Computed values

Within r²SCAN on HSE06 geometries, the (Ga_{As} + Ga_{As}) complex in GaAs (charge 0, spin 1, about Cs symmetry, nucleus: As with 4 Ga at 2.45 to 2.47 Å, 3.98 Å from the atom with the most spin) (remark: the ground state is unsure; the isotropic part lacks core polarization; in a test radical the isotropic part was over 25% off the all-electron value) is found to have an isotropic ⁷⁵As hyperfine coupling a of 16.9 MHz and an axial ⁷⁵As hyperfine coupling b (A∥ = a + 2b) of 9.82 MHz.